Zr7P4O8 in P-1 (+1% uniaxial strain along [010]) was studied in SevenNet-0 (machine-learned potential), where its energy relative to the unstrained cell equals 0.271 meV/atom and its uniaxial stress, positive in tension equals 0.518 GPa.
Within GFN1-xTB (tight binding), GaAl3As4 in P-3m1 (-2.4% biaxial strain in the (11-20) plane) (remark: doubtful: it relaxed to a cell whose proportions differ from the given one's by over 8%) is found to have an energy relative to the unstrained cell of 7.175 meV/atom and a mean in-plane stress, positive in tension of -2.860 GPa.
ordered Ge<sub>0.625</sub>Si<sub>0.375</sub> in P3m1 (-1.2% biaxial strain in the (0001) plane) was studied in r²SCAN, where its energy relative to the unstrained cell equals 4.412 meV/atom and its mean in-plane stress, positive in tension equals -2.619 GPa.
Within non-SCC DFTB (tight binding), β-tridymite SiO<sub>2</sub> (+1.2% uniaxial strain along [11-20]) is found to have an energy relative to the unstrained cell of 1.116 meV/atom and a uniaxial stress, positive in tension of 1.839 GPa.
Within LDA, Sb4Te3Se3 in Cm (-1.5% biaxial strain in the (001) plane) is found to have an energy relative to the unstrained cell of 2.858 meV/atom and a mean in-plane stress, positive in tension of -1.059 GPa.
TaSiAs in P4/nmm (+1% biaxial strain in the (001) plane, other dimensions held) was studied in PET-OMAD-S (machine-learned potential), where its energy relative to the unstrained cell equals 3.511 meV/atom and its mean in-plane stress, positive in tension equals 3.450 GPa.
Within PBEsol, the strontium hafnium titanium oxide Sr<sub>2</sub>HfTiO<sub>6</sub> in Pmm2 (+2.4% biaxial strain in the (001) plane) is found to have an energy relative to the unstrained cell of 15.51 meV/atom and a mean in-plane stress, positive in tension of 8.036 GPa.
Within Tersoff (force field), 27R-SiC in R3m (+2% biaxial strain in the (0001) plane) is found to have an energy relative to the unstrained cell of 13.95 meV/atom and a mean in-plane stress, positive in tension of 10.99 GPa.
the platinum nickel germanide PtNiGe<sub>2</sub> in Pmc2<sub>1</sub> (-1.2% biaxial strain in the (001) plane) was studied in PET-MAD-S 1.6 (machine-learned potential), where its energy relative to the unstrained cell equals 1.848 meV/atom and its mean in-plane stress, positive in tension equals -1.714 GPa.
Mg<sub>2</sub>TiGeO<sub>6</sub> in R3 (-2.4% biaxial strain in the (10-10) plane, other dimensions held) was studied in rigid-ion Morse (force field), where its energy relative to the unstrained cell equals 16.08 meV/atom and its mean in-plane stress, positive in tension equals -11.12 GPa.
InGaP2 in Pmn21 (-2.25% biaxial strain in the (001) plane) was studied in MACE-MPA-0 (machine-learned potential), where its energy relative to the unstrained cell equals 7.650 meV/atom and its mean in-plane stress, positive in tension equals -2.291 GPa.
Sr2HfNbO6 in P4/mmm (+0.75% uniaxial strain along [001]) was studied in PET-OMat-S (machine-learned potential), where its energy relative to the unstrained cell equals 0.674 meV/atom and its uniaxial stress, positive in tension equals 2.118 GPa.
ordered Ge<sub>0.5</sub>Si<sub>0.5</sub>O<sub>2</sub> in P2<sub>1</sub>/c (+0.5% uniaxial strain along [100]) was studied in PBE, where its energy relative to the unstrained cell equals 0.211 meV/atom and its uniaxial stress, positive in tension equals 1.549 GPa.
3R-MoSSe in R3m (-3% biaxial strain in the (0001) plane) was studied in PBE+D3(BJ), where its energy relative to the unstrained cell equals 27.30 meV/atom and its mean in-plane stress, positive in tension equals -8.318 GPa.
the magnesium zinc oxide Mg<sub>5</sub>ZnO<sub>6</sub> in C2/m (-3% biaxial strain in the (001) plane) was studied in PBE, where its energy relative to the unstrained cell equals 20.91 meV/atom and its mean in-plane stress, positive in tension equals -11.85 GPa.